First-principles data

According to DFT-PBEsol, Ge₃Si in R3̄m has a lowest zone-center optical phonon frequency (negative if imaginary) of 53.39 cm-1, an average lattice thermal conductivity at room temperature of 36.93 W m⁻¹ K⁻¹, a basal-plane (⊥ c) lattice thermal conductivity at room temperature of 41.28 W m⁻¹ K⁻¹, a lattice thermal conductivity κL along c at room temperature of 28.23 W m⁻¹ K⁻¹ and a mean phonon thermal conductivity κph at room temperature, excluding phonon-isotope scattering of 41.08 W m⁻¹ K⁻¹.